Simulation summary

r²SCAN+U+rVV10 shifted to the HSE06 gap predicts that Li₂Mn(SO₄)₂·2H₂O (space group P2₁/c) has a refractive index at 589 nm (at 37° from c) of 1.58, a refractive index at 589 nm (along b) of 1.58 and a refractive index at 589 nm (at 45° from a) of 1.60.